DFT results

Crystal	Space group	System	Functional	Remark	Result
bare (111)-oriented iridium surface	-	N atom (bonded to 3 F, and to Ir of the surface) of intact adsorbed NF3, 0.98 nm⁻² coverage	r²SCAN on r²SCAN+rVV10 geometries	at best metastable, as a reacted form is lower	ground-state partial charge on N from Bader analysis 0.73 e; Bader charge of N with the core hole (hole charge included) 0.31 e; adsorbate's uptake of Bader electrons in response to core ionisation (overstates the charge transfer) 1.03
reaction MoCp2* + H* → Mo(Cp)* + CpH* on Mo(110)	-	-	rev-vdW-DF2	the saddle is only one stage's, and another may be higher; DFT didn't follow the whole path	Mo-C bond length in the transition state (breaking bond) 2.88 Å; C-H separation at the saddle point for the nascent bond 1.11 Å; magnitude of the TS imaginary frequency with the slab atoms held fixed 62 cm^-1; Bader charge on the adsorbate in the transition state (net) -1.01 e; ZPE correction to the forward barrier 0.13 eV
monoclinic (P21/c) Hf0.75Zr0.25O2 with Al on 12.5% of the cation sites and compensating vacancies on 3.12% of the O sites	-	stress-free, one quasi-random Hf21Zr7Al4O62 cell	r²SCAN+rVV10	not checked against measurements	smallest pseudocubic lattice constant 5.087 Å; intermediate pseudo-cubic cell parameter 5.092 Å; longest pseudocubic axis 5.307 Å
H-passivated Si(100)-2×1 with each dimer atom bonded to one H	-	tricarbonyl(trimethylenemethane)ruthenium adsorbed on a full inhibitor layer of butylphosphonic acid (bound by BuPO3H2 + H* → PC4H10O3* + H2; 5.1 per nm²), less one molecule per cell,, simulation cell cross-section 1.18 nm²	transition-state theory on HSE06-D3(BJ)//r²SCAN+rVV10	not checked against measurements; with estimated vibrations	log10 of the rate coefficient for molecular desorption in s⁻¹ at 150 °C 12.4
dissociative electron attachment to gas-phase Zr(SiCl3)Cl3 forming SiCl3⁻ and ZrCl3	-	-	r²SCAN-D4//ωB97X-D3(BJ)	not checked against measurements	thermochemical onset at 0 K -0.38 eV
the gas-phase ion-pair formation e⁻ + HBr → Br⁻ + H⁺ + e⁻	-	-	PBE0-D3(BJ)//ωB97X-D3(BJ)	not checked against measurements	thermochemical onset at 0 K 13.99 eV
hexagonal boron nitride	-	V_B-H_i, at the measured lattice, charge 0, spin 1, about C2v symmetry, nucleus: N with 3 B at 1.44 to 1.45 Å, 2.36 Å from the atom with the most spin, mean of 2 alike, the lower in isotropic coupling's size of 2 such	HSE06	-	¹⁴N isotropic hyperfine coupling constant 6.68 MHz; ¹⁴N dipolar HFCC A_dip (A∥ = A_iso + 2A_dip) 1.51 MHz; ¹⁴N NQCC -0.38 MHz; EFG asymmetry parameter η 0.89; Voronoi spin population of the atom 0.045 electrons; atomic s spin population ρs (PAW sphere) 0.005 electrons
the reaction CH3CHC* + O* → CH2CHC* + OH* on Co(0001)	-	-	optB88-vdW//rev-vdW-DF2	not checked against measurements	surface reaction energy ΔE, each adsorbate in its own cell 0.39 eV
Ga6La	P4/nbm	crystal structure from r2SCAN	r2SCAN	-	average carrier speed at the Fermi level 9.18 ×10⁵ m/s
a-InGaZnO (In:Ga:Zn = 2:3:1)	-	In atom (bonded to 6 O; 3.66 Å from the defect) at interstitial H (charge -1; as H on metal; nearest metals Zn at 1.6 Å, Ga at 1.9 Å, Zn at 2.3 Å, Ga at 2.8 Å and Ga at 3.0 Å)	HSE06 on r²SCAN geometries	such values missed their lab check, which had only other elements; a learned potential made the glass; usually not the lowest form at this charge; the sign means little, as η is near 1	QCC C_Q for In-115 236 MHz
gas-phase dissociative electron attachment e⁻ + SiMe2(SMe) → SiMe(SMe) + CH3⁻	-	-	CCSD(T)//ωB97X-D3(BJ)	not checked against measurements	thermochemical onset at 0 K 2.06 eV
sinoite (disilicon dinitride oxide)	-	C_N-C_N, charge +2, C1 symmetry, local vibrational mode: the 2nd highest of 2, mainly a stretch of Si-C, in a phonon gap	r2SCAN	its lab check passed, but had no case like this; the structure may be metastable in r2SCAN; may lie within the host's longitudinal optical band	harmonic frequency 791 cm^-1; harmonic wavenumber for ²⁸Si → ³⁰Si substitution at a site 1.88 Å from the C atom of the defect 787 cm^-1